Calculated properties

formula & system & method & result \\
\hline
atomic phosphorus on Rh(110) & P at 1.6 at./nm², strongest binding site & rev-vdW-DF2 & height of P above the clean surface's top atoms 0.95 Å; distance from P to the nearest Rh 2.28 Å; Bader charge of P -0.01 e \\
Al-terminated NiAl(100) with one Ni atom 4.3 Å below the surface replaced by P & - & rev-vdW-DF2 & height of P above the clean surface's top atoms -4.04 Å; displacement of P from the lattice site 0.26 Å; distance from P to the nearest Ni 2.36 Å; distance from P to the nearest Al 2.57 Å; Bader charge of P -1.65 e; largest displacement of a host atom 0.32 Å \\
Si-terminated TaSi₂(10-12) with one Si atom in the surface plane replaced by P & - & rev-vdW-DF2 & height of P above the clean surface's top atoms -0.06 Å; displacement of P from the lattice site 0.07 Å; distance from P to the nearest Si 2.48 Å; distance from P to the nearest Ta 2.60 Å; Bader charge of P -0.91 e; largest displacement of a host atom 0.06 Å \\
P in place of one Si atom 0.6 Å below the Si-terminated hexagonal MoSi2(10-11) surface & - & rev-vdW-DF2 & height of P above the clean surface's top atoms -0.58 Å; displacement of P from the lattice site 0.03 Å; distance from P to the nearest Si 2.50 Å; distance from P to the nearest Mo 2.51 Å; Bader charge of P -0.63 e; largest displacement of a host atom 0.05 Å \\